First-principles data

Compound  Space group  Method  Result
monoclinic Sc₄Pd₂Pt₃  C2/m  r2SCAN  450 nm reflectance 37 %; 550 nm reflectance 42 %; 633 nm reflectance 47 %; 650 nm reflectance 49 %
monoclinic Sr(BF₄)F  C2/c  r2SCAN  electron band mass 0.67 m₀
hexagonal Ta₄Cu₃  P6/mmm  r2SCAN  K_0 201 GPa
tetragonal CaRu₄Sn₆  I4̄2m  r2SCAN  average Bader volume of Ca 14.5 Å^3; average Bader volume of Ru 20.1 Å^3; average Bader volume of Sn 23.1 Å^3
orthorhombic Cr₂MnAl  Immm  r2SCAN  Mn quadrupolar coupling constant C_Q (absolute value) 17.1 MHz; maximum manganese nuclear quadrupole resonance (NQR) frequency 4.91 MHz; EFG V_zz (Al) 0.82 ×10²¹ V/m²; EFG asymmetry parameter η at the Al site 0.40; Al quadrupolar coupling constant C_Q (absolute value) 2.92 MHz; maximum aluminum nuclear quadrupole resonance (NQR) frequency 0.851 MHz
orthorhombic SrPd₂Ag₂Al  Cmmm  r2SCAN  plasma frequency 5.56 eV; square root of the mean-square Fermi velocity 7.56 ×10⁵ m/s; product of resistivity and mean free path 13.0 ×10⁻¹⁶ Ω m²; lowest Drude plasma frequency 4.48 eV; ω_p,max 6.24 eV; resistivity–mean free path product along the best axis 10.8 ×10⁻¹⁶ Ω m²
tetragonal Mg₂IrBi  P4/mmm  r2SCAN  Mg–Ir nearest-neighbor distance 2.68 Å; minimum Bi–Bi interatomic distance 3.19 Å
monoclinic RbCuTe  C2/m  r2SCAN+rVV10  VB1–VB2 splitting 0.76 eV
orthorhombic Sr₂Pt₂Zn  Immm  r2SCAN  electronic density of states N(E_F) with SO coupling 0.42 per eV per atom
monoclinic Sn₃AsSe₂  C2/c  r2SCAN+rVV10  plasma frequency 4.43 eV; square root of the mean-square Fermi velocity 7.47 ×10⁵ m/s; product of resistivity and mean free path 20.0 ×10⁻¹⁶ Ω m²; lowest Drude plasma frequency 4.28 eV; ω_p,max 4.68 eV; resistivity–mean free path product along the best axis 18.5 ×10⁻¹⁶ Ω m²
cubic Rb₂LiYF₆  Fm3̄m  r2SCAN + SOC  r2SCAN E_g w/ SOC 8.09 eV
Nb2PdTe5  C2/m  r2SCAN+rVV10  plasma frequency 1.08 eV; square root of the mean-square Fermi velocity 1.86 ×10⁵ m/s; product of resistivity and mean free path 88.0 ×10⁻¹⁶ Ω m²; lowest Drude plasma frequency 0.89 eV; ω_p,max 1.21 eV; resistivity–mean free path product along the best axis 70.2 ×10⁻¹⁶ Ω m²